Simulation summary

With r2SCAN+rVV10, we obtain for Mg2SnSiAs4 (I-4) a net moment of 0.00 μB per atom.

With r2SCAN+rVV10, we obtain for MgO₂(100) (Pa3̄) a surface energy of 1.21 J/m².

With r²SCAN, we obtain for GaS (R3m) an energy of formation of -0.78 eV per atom. In the lab, GaS (P63/mmc) shows a formation enthalpy of -209.2 kJ/mol (298 K).

Calculations on Rb₃BiO₃(110) (P2₁3) with r²SCAN yield a surface energy of 0.30 J/m².

Calculations on Zn₂GaO₃F (P4₁) with r²SCAN yield an energy of formation of -1.99 eV per atom.

Calculations on Ni on Cu's site in CuBe2AlS4 (I-4) with r2SCAN, against HSE06's band edges yield a defect's donor level, below the conduction-band bottom of 2.40 eV, a defect's deepest level, from the nearer band edge of 1.05 eV, a defect's acceptor level, above the valence-band top of 2.54 eV, a defect's classical barrier to capture of 4.14 eV and a peak energy of the acceptor's emission of 2.13 eV.

With r2SCAN+rVV10, we obtain for PdTe₃ (P6₃mc) an exfoliation energy of 27.4 meV/Å² and an exfoliation energy without the dispersion term of 9.8 meV/Å².

With r²SCAN, we obtain for YbAgGa2 (Pnma) a volume of 19.2 Å³ per atom.

With the study of a defect (r2SCAN, against HSE06's band edges), we obtain for interstitial H in CdAlSbSe (R3m) a defect's formation energy in mid-gap, under the growth that favours it of 1.65 eV.

Calculations on NaHf2Ta4Bi2 (I4/mmm) with r2SCAN, harmonic yield a lowest optical phonon at Γ (negative if imaginary) by r2SCAN of 25 cm⁻¹, a highest phonon at Γ without the LO shift by r2SCAN of 160 cm⁻¹, a lowest phonon among the waves that double the cell (negative if imaginary) by r2SCAN of 10 cm⁻¹, a most imaginary phonon (negative, or 0 if there is none) by r2SCAN of 0 cm⁻¹, a top of the phonon spectrum by r2SCAN of 160 cm⁻¹ and a mean phonon frequency by r2SCAN of 105 cm⁻¹.

Calculations on Bi20Se3 (P-3m1) with r2SCAN+D4 yield a shear modulus of 16 GPa and a Young's modulus of 41 GPa.

With r²SCAN, we obtain for Mg₁₅Hf₁₆WN₃₂ (Pmm2) a volume of 11.1 Å³ per atom.

Calculations on Ni₂PtGa₃ (P6/mmm) with r²SCAN yield a net moment of 0.00 μB per atom.

With r2SCAN+rVV10, we obtain for As2S3 (I213) an electrons' least distance to the next band, among the states near their edge of 0.00 eV, an electron mass in the lightest direction of 1.40 mₑ, an electron mass in the heaviest direction of 1.40 mₑ, a distance from the electrons' edge to the other spin's of 0.00 eV, an electrons' distance to the next band at their edge of 0.15 eV and a holes' least distance to the next band, among the states near their edge of 0.00 eV.

Calculations on CoPdPt (R-3m) with r²SCAN yield a density of 14.39 g/cm³, an energy above competing phases of 50 meV/atom, a cohesive energy of 4.89 eV/atom and a states at Fermi level of 0.87 per eV per atom.

With r²SCAN, we obtain for the (0001) surface of Ti16Ge5N12 (P-6m2) an adsorption energy of whole H2O in r2SCAN of -0.11 eV.